First-principles data

## Chevrel-phase KMo6S8, wavelength: 633, thickness: 10
DFT-r2SCAN results
spectrally averaged (400–700 nm) volume-normalised absorption of a small nanosphere in water: 7.2 μm² per μm³
spectrally averaged (700–1350 nm) volume-normalised absorption of a small nanosphere in water: 3.4 μm² per μm³
imaginary part of the interband dielectric function averaged over 800–2500 nm: 6.8